DFT results

ilmenite-type BiNaO3 by GGA-PBE → density 6.15 g/cm³, energy above competing phases -20 meV/atom, cohesive energy 3.75 eV/atom; vs measured: density 6.5 g/cm³ (given as relative density)